When a defect pair of Sr on the Zr site and Cl on the O site (Sr<sub>Zr</sub>–Cl<sub>O</sub>) in monoclinic zirconia (charge -2, spin 1/2, on the O site with 3 Zr at a mean 2.09 Å, about C1 symmetry, nucleus: Zr with 7 O at 2.06 to 2.30 Å, 3.09 Å from the atom with the most spin) is calculated with HSE06 (remark: hardly checked against measurements for such a metal; much of the isotropic part may be the PAW potential's error; the isotropic part is numerically unsure by about 3 MHz; the orbital term is left out, and may be large; the isotropic part lacks core polarization), the A(⁹¹Zr) principal value (smallest in magnitude) is 16.8 MHz, the ⁹¹Zr principal hyperfine coupling constant of intermediate magnitude is 34.9 MHz and the zirconium-91 principal hyperfine coupling (largest in magnitude) is 43.1 MHz.